Simulation summary

polar orthorhombic (Pca21) HfO2 with Sr on 3.12% of the cation sites and compensating vacancies on 1.56% of the O sites, clamped to the polar phase's (001) plane at -3% biaxial strain, in its own lowest orientation, one quasi-random Hf31SrO63 cell; r2SCAN+rVV10; effective coordination number of strontium 6.1; mean bond length of strontium atoms 2.429 Å; effective coordination number of hafnium 6.7; mean bond length of hafnium atoms 2.120 Å; effective coordination number of oxygen 3.4; mean bond length of oxygen atoms 2.120 Å
antipolar orthorhombic (Pbca) ZrO₂ doped with 3.12 cat.% Sr, charge-compensated by oxygen vacancies on 1.56% of the O sites, clamped to the polar phase's (111) plane at 0% biaxial strain, in its own lowest orientation, one quasi-random Zr31SrO63 cell; r2SCAN+rVV10; effective coordination number of strontium 6.3; mean bond length of strontium atoms 2.456 Å; effective coordination number of zirconium 6.7; mean bond length of zirconium atoms 2.148 Å; effective coordination number of oxygen 3.4; mean bond length of oxygen atoms 2.148 Å